Computed values

La5Ag2Si2 (space group Cmce) / r2SCAN / mean Bader atomic volume of lanthanum 25.9 Å³ / mean Bader atomic volume of silver 35.3 Å³ / mean Bader atomic volume of silicon 29.6 Å³
UNF (space group P4/nmm) / r2SCAN / mean Bader atomic volume of uranium 17.7 Å³ / mean Bader atomic volume of nitrogen 13.4 Å³ / mean Bader atomic volume of fluorine 13.0 Å³